crystal  space group  method  E_f [eV per atom]
FeCo2In  P4/mmm  MACE-MPA-0 (machine-learned potential)  0.14
hafnium antimonide (Hf5Sb4)  I4/m  LDA  -0.46